- Sb4SSeTe4 (C2/m): PBE+D3(BJ) E_form -0.2 eV/atom
- Al2B3N5 (C2), +3% biaxial strain in the (001) plane: GGA-PBEsol a-axis length 8.850 Å, cell length b 4.075 Å, cell length c 6.160 Å, crystal density 3.306 g/cm^3, average nearest-neighbour interatomic distance 1.655 Å, shortest center-to-vertex distance in the Al coordination polyhedron 1.861 Å
- YCl, sheet, +1.2% biaxial strain in its plane: GGA-PBE electron work function 4.8 eV
- CuGaTi2O6 (R3), -0.8% uniaxial strain along [1-100]: GGA-PBE mean ε_trans 0.277 %